Calculated properties

[LDA] Fe2O3 [R-3c]: density of electronic states g(E) within roughly 0.2 eV on either side of the Fermi level = 0.771 states/eV per atom, spin polarization near the Fermi level = -98.25 %, largest on-site spin moment = 0.922 μ_B; vs observed: Fe2O3 (hematite, R-3c): ordered moment 4.9 μB (for Fe, bulk)
[PBEsol] Ag₂La [No. 74]: formation energy = -0.28 eV/atom
[MACE-MPA-0 (machine-learned potential)] CdZn3Se4 [P-43m], +0.8% biaxial strain in the (001) plane: average volume per atom = 25.4 Å3/atom
[PET-MAD-S 1.6 (machine-learned potential)] NbHfSe₄, free-standing 2D crystal, +1% in-plane uniaxial strain perpendicular to the shortest lattice vector, other dimensions fixed: energy relative to the unstrained structure = 0.777 meV per atom, uniaxial membrane stress (negative in compression) = 0.647 N/m
[PBEsol] NbTaS₂F₄ [No. 123], under uniaxial strain of -1% in the [100] direction: density of electronic states g(E) within roughly 0.2 eV on either side of the Fermi level = 0.425 states/eV per atom, energy relative to the unstrained structure = 1.839 meV per atom, uniaxial stress (+ tensile, − compressive) = -2.816 GPa
[PBEsol] Ge₂ZrNbO₆ [No. 25]: average volume per atom = 13.4 Å3/atom
[PBEsol] delta-TiH₂: density of electronic states g(E) within roughly 0.2 eV on either side of the Fermi level = 0.566 states/eV per atom, mean Fermi velocity ⟨v_F⟩ = 1.933 10⁵ m/s
[PBEsol] Zn₃CdSe₂Te₂ [No. 6]: average volume per atom = 26.4 Å3/atom
[PET-OMat-S (machine-learned potential)] rock-salt CdO: longitudinal wave speed c_L in a polycrystal = 4.794 km/s, aggregate shear-wave velocity V_S = 2.330 km/s, elastic Debye temperature θ_D = 325.8 K; vs observed: Debye temperature 415 K (cubic)
[PBEsol] VGaRb₄F₁₂ [No. 164], under uniaxial strain of -3% in the [0001] direction: lowest ω_opt(Γ) (< 0 if imaginary) = 41.50 cm-1
[PBEsol] Zn₃Cd₃S₅Se [No. 8]: a-axis lattice constant = 19.73 Å, unit-cell parameter b = 3.977 Å, c = 6.924 Å, density ρ = 4.756 g/cm^3, mean nearest-neighbor separation = 2.384 Å, angle between the a and c axes of the conventional cell = 96.80 °
[PBEsol] NiIrMnNb [No. 25], under uniaxial strain of +0.5% in the [100] direction: longest Mn bond length in the first coordination shell = 2.747 Å, mean strain normal to the load axis = -0.114 %